Simulation summary

Sn₄CdTe₅ (space group I4) was studied in mTASK, where its density of states within about 0.2 eV of the Fermi energy equals 0.084 states/eV per atom.

Within PBEsol, a slab cut parallel to the (101) plane of ZnCaBa₄ (~8 Å thick, indexed on the ordered crystal's axes) is found to have a density of states within about 0.2 eV of the Fermi energy of 1.849 states/eV per atom.

a LaN₂(010) slab (space group C2/c) (6.1 Å thick layer) was studied in HSE06, where its density of states within about 0.2 eV of the Fermi energy equals 0.170 states/eV per atom.

a Co₅MoTi₆(001) slab (space group Immm) (18.8 Å thick layer) was studied in BEEF-vdW, where its density of states within about 0.2 eV of the Fermi energy equals 0.777 states/eV per atom, its spin polarization near the Fermi level equals 13.11 % and its maximum site-projected spin moment equals 0.740 Bohr magnetons.